DFT results

## tetragonal TiAl2Ge (I4/mmm)
r2SCAN meta-GGA results
formation energy: -0.4 eV atom⁻¹

## diyttrium carbide electride (R-3m)
r2SCAN meta-GGA results
formation energy: -0.4 eV atom⁻¹

## orthorhombic gallium antimonate (GaSbO4) (Pmc2_1)
HSE06 hybrid DFT results
formation energy: -1.6 eV atom⁻¹

## Heusler HoPd2Bi
r2SCAN meta-GGA results
formation energy: -0.8 eV atom⁻¹

## rhombohedral Pd2Cu2Zn3Sn (R-3m)
r2SCAN+rVV10 results
formation energy: -0.3 eV atom⁻¹

## Th2Te (P63/mmc)
r2SCAN meta-GGA results
formation energy: -0.6 eV atom⁻¹

## BaHfSeS2 (Pnma)
r2SCAN meta-GGA results
formation energy: -2.1 eV atom⁻¹

## hexagonal Ba7NiAl6Si7 (P-6m2)
r2SCAN meta-GGA results
formation energy: -0.4 eV atom⁻¹

## orthorhombic copper germanium telluride (Cu2GeTe3) (Imm2)
rev-vdW-DF2 results
formation energy: -0.1 eV atom⁻¹
measured: Cu2GeTe3 (phase not stated): formation enthalpy = -92 kJ/mol (298 K, EMF)

## rhombohedral CdInAsS (R3m)
r2SCAN+rVV10 results
formation energy: -0.6 eV atom⁻¹

## rhombohedral Li2Mg2In (R-3m)
r2SCAN meta-GGA results
formation energy: -0.2 eV atom⁻¹

## rhombohedral Na4AuPbSb (R3m)
DFT (PBE) results
formation energy: -0.3 eV atom⁻¹